LAK gives intermetallic NdCd (Pm-3m) (ε<sub>biax</sub> = +2% in the (110) plane, all other strains zero) an average DOS within approximately ±0.2 eV of the Fermi level of 2.665 states/eV per atom, a mean Fermi speed of 1.618 10⁵ m/s, a DOS spin polarization near E<sub>F</sub> of 74.93 %, a highest spin magnetic moment among all atomic sites of 3.337 μB, an energy relative to the unstrained structure of -1.393 meV per atom and a mean in-plane stress (negative in compression) of 1.389 GPa.

LDA predicts that alpha-CsCl (under 1 GPa) has a static k value of 7. Experiment gives CsCl (Pm-3m) at ambient pressure a static permittivity of 6.95.

PBE gives HfSnO4 (P-4m2) an E<sub>f</sub> of -2.5 eV/atom.

PBEsol predicts that Si<sub>3</sub>C<sub>2</sub>Ge (P3m1) (under 10 GPa) has a volume change of -6.162 %.